Within DFT (PBEsol), interstitial Ir in iridium monosilicide in Pnma (remark: the same calculation in r2SCAN missed its lab check on diffusion in compounds; the perfect crystal would probably distort at 0 K; the crystal distorts easily, so it may depend on the cell; may not be converged with the cell's size) is found to have an activation energy of diffusion, formation plus migration (along b, stoichiometric crystal at 300 °C) of 3.63 eV.